Calculations on boron substituting for indium (BIn) in InAl7N8 in No. 8 (an ordered alloy) with DFT-r2SCAN yield a distance of the B atom from the lattice site, charge +1 of 0.52 angstrom. Calculations on an In atom (bonded to 6 O; 3.40 Å from the defect) at an O vacancy holding one H (charge -1; as H on metal; the missing O was bonded to 2 In and 2 Ga; nearest metals Ga at 1.6 Å, Ga at 1.7 Å, In at 2.5 Å, In at 2.9 Å and In at 3.5 Å) in In-Ga-Zn oxide (amorphous, 3:2:1 metal atomic ratio) with LAK on r2SCAN geometries (remark: such values missed their lab check, which had only other elements; a learned potential made the glass; metals trap two of the electrons, and in HSE06 such forms are almost never as stable as charge +1; includes a lasting rearrangement of the glass) yield a ¹¹⁵In nuclear quadrupole coupling constant (C_Q) of -141 MHz. With DFT-r2SCAN, we obtain for a hydroxyl's H at interstitial H (charge +1) in In-Ga-Zn oxide (amorphous, 3:1:2 metal atomic ratio) (remark: such values missed their lab check, which had only other elements; a learned potential made the glass; some sites aren't minima in HSE06; some sites include a lasting rearrangement of the glass) a mean abs(C_Q) for ²H over 29 sites of 0.241 MHz, a lower end of the range of ²H C_Q magnitudes at 29 sites of 0.105 MHz, an unsigned quadrupolar coupling C_Q of the ²H nucleus, greatest value among 29 sites of 0.305 MHz, a 1σ width of the distribution of ²H quadrupolar coupling (C_Q) magnitudes over 29 sites of 0.048 MHz and an unsigned quadrupolar coupling C_Q of the ²H nucleus, average of the 9 sites where its oxygen atom has bonds to 2 In and 1 Zn of 0.238 MHz. Calculations on an O atom (bonded to 3 In; 2.99 Å from the defect) at interstitial H (charge +1; as a hydroxyl; nearest metals Ga at 2.4 Å, Ga at 2.5 Å, Zn at 2.9 Å, In at 3.1 Å and Ga at 3.2 Å) in In-Ga-Zn oxide (amorphous, 1:2:1 metal atomic ratio) with DFT-r2SCAN (remark: such values missed their lab check; a learned potential made the glass; the sign means little, as η is near 1) yield a ¹⁷O NMR quadrupolar coupling parameter C_Q of 4.30 MHz and an EFG asymmetry parameter η of 0.99. Calculations on Nb on Mg's site in MgO in Fm-3m (charge +1, spin 1, about D4h symmetry, nucleus: O with 6 Mg at 2.08 to 2.11 Å, 4.7 Å from the atom with the most spin, mean of 8 alike) with r2SCAN on HSE06 geometries (remark: in a test radical the isotropic part was over 25% off the all-electron value) yield a ¹⁷O hyperfine coupling (Axx + Ayy + Azz)/3 of -0.52 MHz and an electron–nuclear dipolar coupling constant T for ¹⁷O (A∥ = A_iso + 2T) of -0.16 MHz. With harmonic transition-state theory on rev-vdW-DF2, we obtain for the reaction Al(CH3)2* + ZrI4* → Al(CH3)2I* + ZrI3* on Al-terminated D023-ZrAl3(110) (remark: this method missed its lab check on barriers; close to its periodic image, so may depend on the cell's size; only an estimate, as no saddle converged) a log10 of the forward rate coefficient in s⁻¹ per surface site at 200 °C, for unit coverages of the reactants of 5.9, a log10 of the forward rate coefficient in s⁻¹ per surface site at 300 °C, for unit coverages of the reactants of 6.9, a log10 of the forward rate coefficient in s⁻¹ per surface site at 400 °C, for unit coverages of the reactants of 7.7 and a log10 of the reverse rate coefficient in s⁻¹ per surface site at 300 °C, for unit coverages of the reacting species of 9.6. Calculations on a shorted MIM structure with cobalt-terminated CoAl(001) plates and a (001)-oriented P4mm PbZr0.5Ti0.5O3 insulator (16 cation planes thick, ending in (Zr,Ti)O2 below and PbO above, ordered alloy, CsCl-type CoAl strained to fit the film, abrupt single-domain model, polarized toward the top interface, planes counted from the interface that the polarization points away from) with r2SCAN+rVV10 (remark: not checked against measurements) yield a local cation–anion polar displacement normal to the interface at cation plane 1 of 0.33 angstrom, a local cation–anion polar displacement normal to the interface at cation plane 2 of 0.41 angstrom, a local cation–anion polar displacement normal to the interface at cation plane 3 of 0.33 angstrom, a local cation–anion polar displacement normal to the interface at cation plane 4 of 0.44 angstrom, a local cation–anion polar displacement normal to the interface at cation plane 5 of 0.33 angstrom and a local cation–anion polar displacement normal to the interface at cation plane 6 of 0.44 angstrom. Calculations on Re_3 cluster on the clean RuAl(110) surface (lowest form found, unreacted with the surface) with RPBE (remark: the same calculation in r2SCAN+rVV10 missed its lab check) yield an energy per atom to break the cluster up completely into isolated adatoms on the surface of 0.47 eV, a binding energy of one atom to the rest of the adsorbed cluster, relative to an isolated adatom (positive if bound) of 0.54 eV, an energy per atom relative to the bulk metal of 1.71 eV and a mean adsorption energy per atom relative to free atoms (positive = exothermic) of 5.34 eV.